First-principles data

According to r2SCAN, interstitial Ti in diamond cubic Si (space group Fd-3m) has a d_min(Ti–Si), q = +2 of 2.46 Å and a d_min(Ti–Si), q = +1 of 2.45 Å.